{"compound": "reaction cod* + O* → cyclo[CCH2CH2CHCHCH2CH2CH]* + OH* on Ru(0001)", "system": "cod: 1,5-cyclooctadiene", "method": "optB88-vdW//rev-vdW-DF2", "remark": "the same calculation in rev-vdW-DF2 missed its lab check", "activation energy Ea (reference: reactants adsorbed separately) [eV]": 1.28}
{"compound": "reaction IrCp(CO)2* + O* → Ir(cyclo[CCHCHCHCH])(CO)2* + OH* on Ir(111)", "method": "optB88-vdW//rev-vdW-DF2", "remark": "the same calculation in rev-vdW-DF2 missed its lab check", "activation energy Ea (reference: reactants adsorbed separately) [eV]": 1.27}
{"compound": "reaction SiN(CH3)2* + H* → HN(CH3)2* + Si* on Mo/Si-terminated tetragonal MoSi2(110)", "method": "r²SCAN+rVV10//rev-vdW-DF2", "remark": "the same calculation in rev-vdW-DF2 missed its lab check", "activation energy Ea (reference: reactants adsorbed separately) [eV]": 1.39}
{"compound": "the reaction acac* + CH3OH* → Hacac* + CH3O* on Mo(110)", "system": "Hacac: acetylacetone (enol), acac: acetylacetonate", "method": "optB88-vdW//rev-vdW-DF2", "remark": "the same calculation in rev-vdW-DF2 missed its lab check; a lower minimum lies just before the saddle", "activation energy Ea (reference: reactants adsorbed separately) [eV]": 0.17}
{"compound": "HI* + Cl* -> HCl* + I* step on the Rh(111) slab", "method": "optB88-vdW//rev-vdW-DF2", "remark": "the same calculation in rev-vdW-DF2 missed its lab check", "activation energy Ea (reference: reactants adsorbed separately) [eV]": 0.09}
{"compound": "reaction TiCpCl2* + AlH(CH3)2Cl* → TiHCpCl2* + Al(CH3)2Cl* on Al-terminated Al3Ti(110)", "method": "rev-vdW-DF2", "remark": "this method missed its lab check; a much lower path may exist", "activation energy Ea (reference: reactants adsorbed separately) [eV]": 1.16}
{"compound": "acac* + H2O* → Hacac* + OH* on Pt(111)", "system": "Hacac: acetylacetone (enol), acac: acetylacetonate", "method": "r²SCAN+rVV10//rev-vdW-DF2", "remark": "the same calculation in rev-vdW-DF2 missed its lab check; the top lies below the separated reactants or products", "activation energy Ea (reference: reactants adsorbed separately) [eV]": 0.26}
{"compound": "elementary reaction NH3* + Br* → NH2* + HBr* on ε-TaN(10-11) with N termination", "method": "r²SCAN+rVV10//rev-vdW-DF2", "remark": "the same calculation in rev-vdW-DF2 missed its lab check; probably too high; only an estimate, as no saddle converged", "activation energy Ea (reference: reactants adsorbed separately) [eV]": 2.18}
{"compound": "TiSi(210) surface step from NH3* + Br* to NH2* + HBr* (reaction on the Si-terminated slab, bulk cell b < c < a)", "method": "rev-vdW-DF2", "remark": "this method missed its lab check", "activation energy Ea (reference: reactants adsorbed separately) [eV]": 1.79}
{"compound": "*CH3C(N)NC(CH2)CHO + *O → *CH3C(N)NC(CH2)CO + *OH on Cu(111)", "method": "optB88-vdW//rev-vdW-DF2", "remark": "the same calculation in rev-vdW-DF2 missed its lab check", "activation energy Ea (reference: reactants adsorbed separately) [eV]": 0.94}
{"compound": "surface step ScI3* + AlCl2* → AlCl2I* + ScI2* on the Al/Sc-terminated (111) face of Al3Sc", "method": "rev-vdW-DF2", "remark": "this method missed its lab check; the barrier may be too low, as DFT didn't follow the whole path; a lower minimum lies just before the saddle; the top lies below the separated reactants or products", "activation energy Ea (reference: reactants adsorbed separately) [eV]": 0.43}
{"compound": "the reaction NH2* + O* → NH* + OH* on Al/Rh-terminated RhAl(110)", "method": "rev-vdW-DF2", "remark": "this method missed its lab check", "activation energy Ea (reference: reactants adsorbed separately) [eV]": 1.14}